Calculated properties

Within r2SCAN meta-GGA, SrMgZnAuGa2 in C2/m, monoclinic is found to have an E_form of -0.5 eV per atom.
Hf6Sb2As in P-62m, hexagonal was studied in DFT (PBEsol) (remark: without LO-TO splitting), where its top zone-centre optical mode equals 277 cm^-1.
A neutral Li interstitial in Pm2O3 in P-3m1 (30-atom cell) was studied in r2SCAN meta-GGA, where its greatest distance moved by any host atom equals 0.176 angstrom.
The (010) surface of KBr3 in P-1, triclinic (12.3 Å thick film) was studied in mTASK, where its calculated min. direct gap equals 1.733 eV.
Within vdW-DF2, MgO is found to have a median optical transition energy E_med of 11.29 eV.
The (001) surface of YNi4P2 in P42/mnm, tetragonal (7.1 Å thick film) was studied in DFT (PBEsol), where its calculated band gap equals 0.0 eV.
Within DFT (PBEsol), the (001) surface of NbPtAu in Cmcm, orthorhombic (6.9 Å thick film) is found to have an E_surf of 2.2 J/m².
Within r2SCAN meta-GGA, FeCoPd4Ni5 in Cm, monoclinic is found to have a mass per unit volume of 10.14 g/cm³, a mean nearest-neighbor separation of 2.496 angstrom, a unit-cell parameter a of 13.19 angstrom, a unit-cell edge length b of 3.674 angstrom, a lattice constant c of 5.843 angstrom and a lattice angle β of the conventional cell of 105.3 deg.